DFT results

1. Mo3VTe8 in P-6m2, no. 187, Se(Te) defect (site 3 of 4), 1 in 24: r2SCAN+rVV10 substitution energy -0.56 eV
2. SrB2PtO6 in R-3, no. 148, In(B) defect, 1 in 8: r2SCAN+rVV10 substitution energy 3.96 eV
3. Al6Ge5 in R-3c, Ag substituting for Al, 1 in 24: MACE-MPA-0 (machine-learned potential) substitution energy 0.31 eV
4. LaAg8Te6 in R-3, no. 148, Au(Ag) defect (7-fold site), 1 in 16: mBEEF (remark: doubtful: it includes the strain energy of another functional's geometry) substitution energy 0.09 eV